Simulation summary

hybrid DFT (HSE06) predicts that La₂N₂S₂Ti (space group Fmm2, orthorhombic) has a calculated band gap E_g of 1.8 eV.